Computed values

WCl5 + Ga(CH3)3 → W(CH3)Cl4 + Ga(CH3)2Cl (gas-phase ligand exchange) was studied in ωB97X-D3(BJ), where its d(W–C) of the new bond in the first product equals 2.07 Å, its Mayer bond order between the newly bonded W and C atoms in the first product equals 1.13, its Hirshfeld charge q(W) in the first product equals 0.53 e, its r_Ga–Cl (new bond in product 2) equals 2.17 Å, its Mayer's bond order for the new gallium-chlorine bond in the second-listed product equals 1.04 and its Hirshfeld atomic charge of Ga in the second reaction product equals 0.53 e.

An O atom (bonded to 1 In, 1 Ga and 1 Zn; 3.18 Å from the defect) at an O vacancy holding one H (charge -1; as H on metal; the missing O was bonded to 1 Ga and 3 Zn; nearest metals Zn at 1.5 Å, Ga at 1.7 Å, Zn at 2.0 Å, Zn at 2.3 Å and Ga at 3.4 Å) in amorphous In-Ga-Zn oxide (In:Ga:Zn = 1:3:6) was studied in LAK on r²SCAN geometries (remark: such values missed their lab check; a learned potential made the glass; metals trap two of the electrons, and in HSE06 such forms are almost never as stable as charge +1), where its NQCC C_Q for ¹⁷O equals 5.08 MHz.

A Ga–Li defect pair (Ga_Si–Li_i) in alpha-quartz silicon dioxide in P3221 (charge 0, atom: Ga with 4 O at 1.78 to 1.86 Å, part of the defect) was studied in DFT-r2SCAN, where its QTAIM atomic charge of Ga in the ground state equals 1.99 e.

Within DFT-r2SCAN, a Zn atom (bonded to 4 O; 3.11 Å from the defect) at interstitial H (charge +1; as a hydroxyl; nearest metals Zn at 2.3 Å, Ga at 2.4 Å, Zn at 2.5 Å, Ga at 2.6 Å and Zn at 3.1 Å) in amorphous 1:1:4 indium-gallium-zinc oxide (remark: not checked against measurements; a learned potential made the glass; includes a lasting rearrangement of the glass; without the cell's charged background, about 0.2 eV higher per unit of positive charge; with the core hole its sign may differ) is found to have a ΔEB(Zn 1s, initial state) with respect to the pristine-film Zn average of 0.16 eV and an initial-state zinc 1s core-electron binding energy minus that of the same atom without the defect of 0.03 eV.

Within rev-vdW-DF2 on r²SCAN+rVV10 geometries, one Cd atom on a free-standing 1H-MoTe2 sheet with an isolated Mo vacancy (remark: not checked against measurements; a trap on the path costs more to leave; assumes that the spin changes freely) is found to have a barrier to cross the sheet from its landing position of 0.37 eV.

N on O's site near the interface of Al2O3 on Al0.25Ga0.75N(0001) (1.0 Å into the amorphous Al2O3 from interface 1, the Ga face, (0001), of Al0.25Ga0.75N against Al2O3, at a site bonded to 2 Al + 1 Ga) was studied in DFT-r2SCAN (remark: one site in one model; a metastable level in HSE06; the glass itself may hold the carrier; not converged with the cell's size; the same calculation in HSE06 missed its lab check), where its defect transition level (+1/0) above EV of Al0.25Ga0.75N equals 0.09 eV.

Within HISS + transition-state theory with r²SCAN prefactors, interstitial O in amorphous Ga2O3 (mean over sites) (remark: a learned potential made the glass; not checked against measurements; a lower hop is often missed) is found to have a log10 Γ for the lowest-barrier hop of the extra oxide ion, Γ in s⁻¹, q = -2, 100 °C of -1.6, a log10 Γ for the lowest-barrier hop of the extra oxide ion, Γ in s⁻¹, q = -2, 250 °C of 2.7 and a log10 Γ for the lowest-barrier hop of the extra oxide ion, Γ in s⁻¹, q = -2, 400 °C of 5.0.

Within r²SCAN+rVV10//rev-vdW-DF2, the reaction Al(CH3)3* → Al(CH3)2* + CH3* on Al-terminated θ-CuAl2(001) precovered with 1.1 iPr-amd per nm² (1.83 nm² cell, iPr-amd: N,N'-diisopropylacetamidinate) (remark: the same calculation in rev-vdW-DF2 missed its lab check on clean surfaces' barriers) is found to have a forward barrier Ea,fwd, referenced to the adsorbed reactant of 0.34 eV, a reverse barrier referenced to the products adsorbed separately of 0.35 eV and a transition-state energy relative to the gas-phase reactant of -0.81 eV.